{"formula": "CoNaRb₂F₆ (1 1 0)", "sg": "Immm, No. 71", "case": "NaCoF₄-terminated, with F beneath, from the bulk band edges", "xc": "r²SCAN+U", "conduction band minimum below the vacuum level [eV]": 5.18}
{"formula": "KFeC₆O₃N₃", "sg": "R-3, No. 148", "xc": "r²SCAN+rVV10", "E_exfol [meV/Å^2]": 10.2, "E_exf per atom [meV/atom]": 14, "monolayer IP [eV]": 6.68, "monolayer electron affinity [eV]": 1.69}